Relaxed structures from a DFT study of interstitial O near the interface of orthorhombic Hf0.5Zr0.5O2(100) on amorphous SiO2

They can include metastable forms and reference structures, such as a clean host or a free molecule. Learned potentials proposed many of the starting structures, and made any amorphous part.

A periodic cell (Hf50O349Si74Zr50, charge -1, net moment 1 μB), relaxed in HSE06:
523
Lattice="11.3553 11.343 0 -11.2586 11.343 0 0 0 25.8547" pbc="T T T"
O -1.609 7.983 0.028
O -1.569 19.33 0.026
O -0.094 10.246 0.061
O -0.054 21.598 0.054
O 2.891 5.999 0.174
O -6.349 7.642 0.245
O 4.958 7.647 0.246
O -4.509 12.403 0.162
O 6.798 12.407 0.18
O 2.932 17.34 0.181
O 0.354 6.782 0.332
O -4.035 8.842 0.255
O 7.271 8.849 0.26
O -1.94 13.219 0.263
O 9.367 13.231 0.283
O 0.392 18.126 0.329
O -8.853 10.923 0.374
O 2.463 10.925 0.388
O -6.341 15.489 0.402
O 4.958 15.482 0.404
Zr -2.187 4.126 0.961
Hf 1.102 4.973 0.966
Zr -8.844 13.176 0.964
Zr 2.464 13.178 0.961
Zr -2.144 15.465 0.951
Hf 1.141 16.315 0.957
Hf -7.743 9.301 1.073
Hf 3.566 9.3 1.082
Zr -0.007 8.591 1.22
Zr 0.038 19.939 1.212
Zr 4.653 5.84 1.317
Zr -4.467 10.69 1.28
Zr 6.84 10.691 1.292
Zr 4.705 17.178 1.313
Hf -3.074 7.4 1.412
Hf -0.795 11.946 1.438
Hf 10.512 11.949 1.445
Hf -5.34 14.128 1.356
Hf 5.966 14.129 1.367
Hf -3.029 18.745 1.413
O -2.513 10.747 1.747
O -0.393 3.713 1.848
O 8.795 10.753 1.754
O -7.013 12.967 1.781
O 4.295 12.964 1.784
O -0.351 15.051 1.836
O -4.708 6.208 1.874
O 1.863 8.464 1.901
O -4.667 17.56 1.881
O 1.91 19.807 1.89
O 2.017 3.412 2.444
O -5.983 10.096 2.404
O 5.323 10.091 2.412
O -3.572 14.676 2.422
O 7.742 14.673 2.433
O 2.066 14.758 2.431
O 0.934 1.096 2.46
O 0.983 12.437 2.452
O -2.413 5.616 2.594
O -1.399 7.934 2.575
O -2.371 16.959 2.587
O -1.35 19.277 2.569
O 3.202 5.592 2.669
O -7.153 7.929 2.668
O 4.155 7.923 2.675
O -0.279 10.236 2.698
O -4.78 12.372 2.737
O 3.261 16.937 2.667
O -0.228 21.579 2.695
O 6.526 12.37 2.75
O 0.707 6.158 2.943
O 0.757 17.494 2.933
O -3.816 8.701 2.959
O 7.491 8.705 2.961
O 3.021 10.748 3.024
O -8.288 10.755 3.022
O -5.966 15.403 2.993
O 5.348 15.403 2.993
O -1.51 1.637 3.105
O -1.469 12.979 3.093
Zr 0.258 2.856 3.626
Zr 2.423 7.334 3.634
Zr -6.66 11.862 3.618
Zr 4.645 11.857 3.621
Zr 0.307 14.198 3.615
Zr 2.472 18.675 3.624
Zr -4.241 5.127 3.661
Zr -2.038 9.701 3.736
Zr 9.273 9.699 3.735
Zr -4.199 16.47 3.658
Hf 3.431 4.088 4.029
Hf -0.997 6.31 4.032
Hf -5.652 8.601 3.968
Hf 5.656 8.598 3.975
Hf -10.044 10.888 3.987
Hf 1.262 10.886 3.986
Hf -3.308 13.165 4.018
Hf 8.003 13.163 4.028
Hf 3.483 15.431 4.02
Hf -0.949 17.646 4.02
O -0.951 4.256 4.527
O -5.464 6.547 4.469
O 5.842 6.546 4.48
O 1.263 8.804 4.514
O -3.195 11.117 4.526
O 8.119 11.114 4.533
O -7.743 13.346 4.46
O 3.571 13.347 4.454
O -0.912 15.594 4.512
O 1.314 20.151 4.503
O 0.517 1.291 5.026
O -6.236 10.354 5.021
O 5.077 10.354 5.029
O 0.567 12.633 5.005
O 2.758 5.828 5.131
O -1.727 8.108 5.067
O -3.958 14.912 5.05
O 7.359 14.914 5.057
O 2.813 17.169 5.118
O -1.68 19.444 5.057
O 1.688 3.561 5.237
O -2.822 5.838 5.229
O 1.735 14.904 5.211
O -2.777 17.175 5.223
O -7.346 8.087 5.266
O 3.96 8.089 5.276
O -0.577 10.384 5.279
O -5.062 12.647 5.328
O 6.261 12.644 5.341
O -0.53 21.727 5.276
O 0.196 6.55 5.723
O -4.328 8.838 5.663
O 6.983 8.835 5.664
O -8.818 11.107 5.704
O 2.495 11.105 5.7
O -2.079 13.386 5.74
O -6.565 15.624 5.709
O 4.752 15.621 5.698
O 0.25 17.891 5.701
O 9.236 13.384 5.751
Zr -2.191 4.098 6.309
Zr 4.574 6.358 6.299
Zr 0.079 8.648 6.291
Zr -4.449 10.901 6.29
Zr 6.865 10.897 6.293
Zr -8.952 13.153 6.288
Zr 2.364 13.156 6.278
Zr -2.148 15.434 6.301
Zr 4.634 17.698 6.285
Zr 0.129 19.98 6.275
Hf -3.174 7.452 6.609
Hf -7.655 9.69 6.612
Hf 3.655 9.698 6.622
Hf -0.895 11.988 6.608
Hf 10.417 11.986 6.617
Hf 1.422 16.489 6.648
Hf -3.133 18.777 6.6
Hf 1.366 5.153 6.673
Hf -5.401 14.234 6.66
Hf 5.917 14.236 6.663
O -4.869 6.269 7.107
O 1.923 8.598 7.146
O -0.309 15.353 7.15
O -4.835 17.602 7.117
O 1.973 19.927 7.129
O -0.358 4.005 7.177
O -2.63 10.857 7.172
O 8.684 10.856 7.184
O -7.129 13.113 7.184
O 4.196 13.108 7.174
O 0.872 12.5 7.549
O 0.829 1.15 7.592
O 5.415 10.249 7.648
O -5.903 10.255 7.641
O -1.358 19.306 7.638
O 3.146 5.686 7.703
O -1.403 7.984 7.657
O -3.637 14.793 7.707
O 7.69 14.797 7.712
O 3.201 17.023 7.678
O -0.277 10.25 7.847
O -2.494 17.048 7.844
O -0.223 21.574 7.829
O 1.985 3.419 7.946
O -2.522 5.718 7.853
O -7.036 7.997 7.861
O 4.266 8.005 7.878
O 2.055 14.753 7.894
O -4.748 12.523 7.955
O 6.58 12.524 7.98
O 0.759 6.299 8.344
O -3.776 8.601 8.325
O 7.524 8.591 8.316
O 0.813 17.625 8.325
O -1.523 1.786 8.413
O -8.242 10.848 8.357
O 3.079 10.856 8.361
O -1.483 13.108 8.402
O -6.018 15.326 8.414
O 5.314 15.34 8.391
Zr -4.358 5.243 8.911
Zr 2.494 7.469 8.901
Zr 9.23 9.739 8.889
Zr -2.073 9.794 8.915
Zr 0.247 14.243 8.929
Zr -4.322 16.576 8.922
Zr 2.556 18.784 8.881
Zr 0.18 2.907 8.957
Zr -6.519 12.008 8.954
Zr 4.802 12.007 8.959
Hf -1.091 6.471 9.203
Hf -10.082 10.833 9.15
Hf 1.234 10.854 9.165
Hf -1.036 17.75 9.185
Hf -5.598 8.715 9.278
Hf 5.705 8.728 9.295
Hf -3.326 13.27 9.33
Hf 3.484 15.406 9.33
Hf 3.423 4.073 9.359
Hf 7.995 13.287 9.352
O 1.273 20.125 9.648
O -5.596 6.63 9.671
O 5.708 6.636 9.69
O 1.186 8.793 9.663
O -0.967 4.397 9.842
O -0.964 15.697 9.8
O -3.098 11.272 9.938
O 8.335 11.297 9.973
O 0.829 12.63 10.021
O -7.727 13.338 9.993
O 3.664 13.363 9.985
O 0.637 1.231 10.102
O -6.165 10.479 10.223
O 5.195 10.501 10.241
O 2.803 17.192 10.237
O -1.649 19.494 10.224
O 2.726 5.865 10.264
O -1.703 8.22 10.254
O -2.877 6.011 10.409
O -0.596 10.491 10.425
O -3.953 15.048 10.397
O 7.375 15.075 10.394
O -2.843 17.315 10.41
O -0.53 21.717 10.365
O -7.414 8.217 10.537
O 1.687 14.925 10.544
O 1.609 3.567 10.636
O 3.898 8.249 10.554
O -5.095 12.821 10.596
O 6.283 12.817 10.631
O -4.336 8.943 10.95
O 7.049 8.979 10.93
O 0.023 6.61 11.023
O -6.6 15.695 11.044
O 4.742 15.688 11.019
O 0.079 17.887 10.997
O -2.122 2.236 11.13
O -9.029 10.87 11.11
O 2.264 10.861 11.095
O -2.085 13.54 11.075
Zr 4.504 17.764 11.437
Zr 0.18 19.992 11.436
Zr -2.261 4.302 11.491
Zr 4.445 6.468 11.46
Zr 0.132 8.745 11.471
Zr -9.084 12.911 11.511
Zr 2.26 12.957 11.516
Zr -2.219 15.621 11.498
Zr -4.616 10.972 11.643
Zr 6.759 10.978 11.684
Hf 10.044 11.764 11.656
Hf -3.022 18.91 11.834
Hf 1.215 5.294 11.856
Hf -3.076 7.595 11.852
Hf -1.346 11.779 11.856
Hf 1.289 16.563 11.864
O -4.922 6.395 12.149
Hf -5.379 14.414 12.086
Hf 5.944 14.4 12.091
O 6.38 6.43 12.153
O 1.821 8.332 12.313
Hf -7.957 9.51 12.301
O 1.869 19.602 12.281
Hf 3.33 9.627 12.377
O -0.362 15.333 12.42
O -0.451 4.007 12.534
O 0.472 12.721 12.505
O 0.27 1.498 12.6
O -2.925 10.936 12.58
O 8.471 11.153 12.597
O 2.989 5.853 12.829
O 3.062 17.16 12.82
O -1.398 8.181 12.903
O 3.526 12.158 12.939
O -1.361 19.533 12.876
O -0.289 21.68 12.94
O -2.539 5.818 12.992
O -0.358 10.34 13.036
O -7.81 12.353 12.974
O -2.474 17.153 12.994
O -6.16 10.411 13.072
O 5.244 10.368 13.121
O -5.191 12.625 13.102
O 6.138 12.62 13.117
O 1.893 14.582 13.145
O -6.69 7.76 13.168
O 4.614 7.772 13.202
O -3.883 15.221 13.2
O 7.482 15.168 13.222
O 1.878 3.286 13.287
Si 0.046 14.048 13.347
Si 0.27 2.877 13.419
O -1.629 13.45 13.397
O 7.308 8.315 13.524
O 4.497 14.672 13.486
Si -5.209 7.245 13.565
Si 6.11 7.286 13.572
O -4.016 8.278 13.555
O -6.748 14.769 13.56
O 0.796 5.87 13.781
Si 4.877 11.834 13.786
Si -6.476 11.869 13.767
O 0.84 17.212 13.752
Si -0.908 20.623 14.013
Si -3.513 5.167 14.137
Si -0.979 9.252 14.068
Si -3.466 16.525 14.139
O -8.584 9.842 14.178
Si 2.273 6.139 14.327
O 2.703 9.872 14.262
Si 3.102 14.787 14.284
Si 2.316 17.436 14.31
Si 3.155 3.517 14.384
O -4.847 6.02 14.606
O -4.769 17.416 14.619
O 0.368 20.06 14.811
O -0.28 2.652 14.874
O 0.297 8.706 14.877
O 0.159 14.032 14.934
O 9.228 9.583 15.14
O 2.903 16.162 15.117
O 2.892 4.898 15.167
O 2.527 7.437 15.227
Si 1.865 8.921 15.24
O -2.12 9.575 15.166
O 2.586 18.75 15.192
Si 1.94 20.243 15.169
O -6.494 12.024 15.395
O 4.848 12.026 15.407
O 2.901 13.642 15.421
O -2.639 4.995 15.484
O -8.386 13.713 15.495
O -2.593 16.328 15.485
O -10.906 11.617 16.004
O 0.438 11.608 16.047
Si -0.267 1.743 16.207
Si -0.063 13.126 16.229
Si 4.141 13.183 16.332
Si -7.141 13.175 16.365
O -1.802 7.34 16.482
O -1.654 13.026 16.537
O -6.17 14.477 16.547
O 5.08 14.511 16.517
O -1.717 18.668 16.458
O 9.534 12.897 16.606
Si -2.012 20.258 16.629
Si -1.924 5.755 16.733
Si -2.112 8.926 16.659
Si -1.847 17.08 16.721
O 1.856 20.867 16.684
O 1.761 9.504 16.772
O -0.463 16.3 17.04
O -0.536 4.987 17.061
Si 0.626 21.804 17.15
Si 0.53 10.463 17.203
O 0.509 2.61 17.328
O -3.737 14.361 17.344
O 7.514 14.404 17.309
O -3.541 9.126 17.447
O 7.825 9.124 17.434
O -0.884 9.665 17.433
O 0.662 13.953 17.417
O -0.773 20.989 17.399
Si 6.055 14.924 17.733
O 3.708 12.748 17.844
Si -2.49 13.49 17.831
Si -5.189 14.885 17.764
O -7.568 12.732 17.871
Si 8.708 13.495 17.854
Si -0.261 3.789 18.129
O -2.705 5.557 18.117
Si -0.159 15.139 18.144
O 6.119 16.497 18.144
O -2.612 16.895 18.119
O -5.138 16.46 18.162
O -10.389 11.274 18.512
O 0.8 11.307 18.561
O -3.029 12.197 18.622
O -1.613 3.076 18.703
O 8.079 12.279 18.695
O -1.503 14.417 18.728
Si -4.251 8.901 18.913
Si 7.105 8.896 18.896
Si -4 5.798 19.009
O 5.575 14.096 19.031
Si -3.906 17.13 19.015
O -5.675 14.052 19.06
O -5.863 9.041 19.203
O 5.491 9.046 19.181
O -4.017 7.367 19.316
O 7.323 7.36 19.298
Si -6.995 13.169 19.341
Si 4.268 13.194 19.315
O 0.614 4.303 19.357
O 0.69 15.707 19.362
O 1.274 6.859 19.695
O 1.32 18.259 19.72
O 7.818 9.939 19.907
O -3.548 9.955 19.916
Si 0.299 10.896 20.036
O 10.079 11.276 20.025
Si -2.799 11.38 19.989
Si 8.499 11.398 19.976
Si 0.37 22.289 19.977
O 0.572 9.324 20.083
O -6.564 11.849 20.138
O 4.719 11.882 20.119
O 0.573 20.715 20.133
O -1.252 11.149 20.255
O -3.867 5.045 20.422
Si 1.141 5.4 20.384
O -8.237 8.736 20.436
O 3.103 8.676 20.387
O -7.944 13.987 20.386
O 3.314 14.006 20.365
O -3.786 16.398 20.443
Si 1.211 16.793 20.395
Si 1.57 8.189 20.571
Si -6.631 8.785 20.63
Si 4.704 8.781 20.597
Si 1.587 19.586 20.609
O 2.61 5.053 20.918
O 2.685 16.443 20.917
O 1.054 11.728 21.173
O -10.291 11.786 21.151
O -3.329 12.276 21.202
O -6.187 15.716 21.216
O 5.118 15.66 21.236
O 8.069 12.195 21.289
Si 3.569 3.885 21.431
O -6.134 7.435 21.375
O 5.214 7.449 21.365
Si 3.595 15.231 21.423
O 0.184 5.505 21.69
O -6.252 9.927 21.718
O 5.05 9.94 21.675
Si -6.584 11.495 21.722
Si 4.728 11.51 21.697
Si 6.621 15.935 21.702
Si -4.684 15.963 21.709
O 0.246 16.87 21.696
O 1.107 7.907 22.101
O 1.129 19.285 22.134
O -4.064 14.601 22.288
O 7.284 14.581 22.256
O -8.011 11.757 22.368
O 3.322 11.775 22.388
Si -4.037 13.004 22.421
Si 7.301 12.987 22.431
O -5.523 12.388 22.547
O 5.807 12.388 22.514
Si -9.58 11.991 22.572
Si 1.747 11.968 22.591
O -4.811 5.751 22.833
Si 0.473 6.607 22.85
O -4.757 17.116 22.846
Si -5.841 7.002 22.911
Si 5.473 7.026 22.908
Si 0.511 17.967 22.863
O 3.367 3.643 23.025
O 3.371 14.991 23.014
O 1.384 2.124 23.166
O 1.418 13.44 23.175
O 4.099 6.682 23.665
O -0.884 6.774 23.703
O -10.083 10.916 23.685
O 1.257 10.886 23.701
O 4.148 17.998 23.68
O -0.852 18.12 23.705
O -5.13 8.197 23.764
O 6.175 8.223 23.765
O -3.178 12.729 23.771
O 8.129 12.734 23.8
O 1.632 6.203 23.88
O 1.672 17.555 23.887
Si 2.501 2.84 24.143
Si 2.529 14.178 24.139
Si 2.842 6.941 24.687
Si 2.89 18.279 24.692
O -7.958 13.072 24.977
O 3.346 13.079 24.975
O 2.679 8.467 25.184
O 2.734 19.808 25.176
Si -1.1 6.445 25.293
Si -5.419 8.666 25.266
Si 5.886 8.677 25.271
Si -10.164 11.094 25.274
Si 1.155 11.082 25.284
Si -3.32 13.238 25.276
Si 7.985 13.247 25.299
Si -1.064 17.791 25.293
O 1.873 3.576 25.5
O -0.613 4.802 25.544
O 1.904 14.917 25.493
O -0.576 16.147 25.537
O -6.087 10.092 25.643
O -3.804 14.739 25.638
O 5.218 10.101 25.655
O 7.5 14.748 25.654
O 0.592 1.216 25.794
O -2.65 5.899 25.836
O 0.645 12.549 25.789
O -2.612 17.243 25.836
